With PET-OMat-S (machine-learned potential), we obtain for BiGeSe₂Y₄ [Imma, #74] (external pressure of 1.5 GPa) an atomic volume of 26.0 Å³ per atom.